| Compound | Space group | Case | Functional | Result |
|---|---|---|---|---|
| HfZrTaTe6 | Cm | - | HISS | density of states within about 0.2 eV of the Fermi level 0.317 states/eV per atom |
| MnPt7Si2 | I4/mmm | -3% uniaxial strain along [001], other dimensions held | SOGGA | density of states within about 0.2 eV of the Fermi level 0.431 states/eV per atom; spin polarisation near the Fermi level 11.79 %; largest spin moment on one atom 3.695 μB |
| W | I4/mmm | - | DFT-HSE06 | density of states within about 0.2 eV of the Fermi level 0.464 states/eV per atom; mean Fermi velocity 9.304 10⁵ m/s |
| LiMoPO | Pmma | - | WC | density of states within about 0.2 eV of the Fermi level 0.633 states/eV per atom |
| Nb5Cr | Cmmm | - | DFT (LDA) | density of states within about 0.2 eV of the Fermi level 1.265 states/eV per atom |
| YSb | Pm-3m | on the lattice of LaSb | MS-PBEl | density of states within about 0.2 eV of the Fermi level 0.755 states/eV per atom |
| In3S4 | C2/m | - | vdW-DF2 | density of states within about 0.2 eV of the Fermi level 0.190 states/eV per atom |
| InPt5Pd2 | I4/mmm | - | LDA+SOC | density of states within about 0.2 eV of the Fermi level 1.077 states/eV per atom |